DFT results

orthorhombic CdPtZn₇ (Fmm2, No. 42) by HSE06 => theoretical bandgap energy 0.00 eV
tetragonal AgCu₃Ni₂ (P4/mmm, No. 123) by r2SCAN+rVV10 => volume 11.9 A^3/atom
tetragonal Ir₈Ni (I4/mmm, No. 139), under an applied pressure of 10 GPa by r2SCAN => lattice constant a 8.035 Å, c 3.791 Å, crystallographic density Dx 21.66 g/cm3, mean NN distance 2.675 Å, d_min(Ni–first shell) 2.673 Å, distance from nickel to the furthest atom in its first coordination sphere 2.680 Å
trigonal CoIrNiSi₆ (P3m1, No. 156) by MACE-MPA-0 (machine-learned potential) => minimum optical phonon frequency ω_min at the Γ point (imaginary modes negative) 64.67 cm-1
tetragonal CoNi₉Pd₂ (I4/mmm, No. 139), I4/mmm ordering, 67% unlike pairs by EAM (force field) => bulk modulus 169 GPa
BaSrHgGe (P-43m) by SevenNet-l3i5 (machine-learned potential) => ΔHf -0.53 eV atom⁻¹
orthorhombic Al₄AsN₂Sb (Pmm2, No. 25), +2% (100) biaxial strain, out-of-plane dimension fixed by r2SCAN => theoretical bandgap energy 0.00 eV
Ni5AgSe (P4/mmm), on the lattice of Pd5AgSe by r2SCAN => mean density of states in a window of roughly ±0.2 eV centred on EF 1.566 states/eV per atom
rhombohedral CoCu₄Pd₂ (R3m, No. 160) by EAM (force field) => C44 34.25 GPa, Voigt-Reuss-Hill Poisson ratio ν_VRH 0.377, longitudinal sound speed in the polycrystalline material 4.494 km/s, transverse elastic wave velocity in the polycrystal 2.000 km/s, θD from the mean sound velocity 287.1 K
tetragonal Al₄Ga₂P₃Sb₃ (P4̄m2, No. 115), -3.6% (001) biaxial strain, out-of-plane dimension fixed by r2SCAN => hole conductivity effective mass (directional harmonic mean) 0.229 m_0, E(ε) − E(0) 34.20 meV per atom, average in-plane stress (tensile positive) -6.655 GPa
Ti4CoS8 (C2/m) by LDA => mean density of states in a window of roughly ±0.4 eV centred on EF 0.447 states/eV per atom, degree of spin polarisation around EF -4.23 %, maximum site-projected spin moment 0.478 Bohr magnetons
rhombohedral Cd₅Se₇Zn₂ (R3m, No. 160) by SevenNet-0 (machine-learned potential) (remark: without LO-TO splitting) => highest optical phonon frequency at Γ 205 cm-1
rhombohedral CsHgN₃O₆ (R3, No. 146), -4.5% (0001) biaxial strain by r2SCAN (remark: doubtful) => hole conductivity effective mass (directional harmonic mean) 1.304 m_0
hexagonal AuScSn (P6₃/mmc, No. 194) by HSEsol => theoretical bandgap energy 0.00 eV
triclinic N₄S₃SeSr₁₀ (P1, No. 1), -1% (010) biaxial strain by HSE03 => volume 25.1 A^3/atom
Mo2GaC MAX phase (P63/mmc) by PBEsol => volume 13.0 A^3/atom
hexagonal CoPd₅ (P6̄m2, No. 187) by vdW-DF => theoretical bandgap energy 0.00 eV
rhombohedral RbSbSeTe (R3m, No. 160) by r2SCAN => ΔHf -0.69 eV atom⁻¹
tetragonal ErPt₄Si₃Sr₂ (P4̄m2, No. 115) by PBEsol => volume 19.5 A^3/atom
monoclinic CuTe₄Ti₂ (C2/m, No. 12) by PBEsol => θD from the mean sound velocity 245.4 K
MnFe4Pt3Pd4 (Pmmm) by optB86b-vdW (remark: not the ground state) => net magnetic moment μ 1.52 μB/atom
tetragonal AlCo₂Hf₂InIr₂ (P4̄m2, No. 115) by MS0 => net magnetic moment μ 0.25 μB/atom
NbW3SSe7 (P3m1), at 3 GPa by TASK => mean density of states in a window of roughly ±0.4 eV centred on EF 0.201 states/eV per atom
Ga2Se2Te (R3m) by r2SCAN (remark: doubtful: it includes the strain energy of another functional's geometry) => ΔHf -0.39 eV atom⁻¹
FeNi3S4 (P-43m) by LDA => mean density of states in a window of roughly ±0.2 eV centred on EF 0.607 states/eV per atom, degree of spin polarisation around EF 46.03 %, maximum site-projected spin moment 0.567 Bohr magnetons
tetragonal CoZn₃ (I4/mmm, No. 139), at the lattice parameters of CoNi₃ by PBEsol => mean NN distance 2.440 Å, mean distance between the zinc site and the 12 closest atoms 2.448 Å
monoclinic Ge₃Ta₂ (C2/m, No. 12) by RPA@r2SCAN => ΔHf -0.11 eV atom⁻¹
rhombohedral BiGaIn₄P₄ (R3m, No. 160) by GFN1-xTB (tight binding) => volume 28.1 A^3/atom
trigonal NPbScTi (P3̄m1, No. 164), P3̄m1 ordering, 0% unlike pairs by TM => mean density of states in a window of roughly ±0.4 eV centred on EF 0.489 states/eV per atom
orthorhombic Co₅Cu (Cmmm, No. 65) by MACE-MPA-0 (machine-learned potential) => volume 11.1 A^3/atom
orthorhombic ClF₃PdRb₂ (Amm2, No. 38) by PBEsol => bulk modulus 19 GPa
trigonal S₃TeTi₂ (P3m1, No. 156), under an applied pressure of 4 GPa by optB88-vdW => theoretical bandgap energy 0.00 eV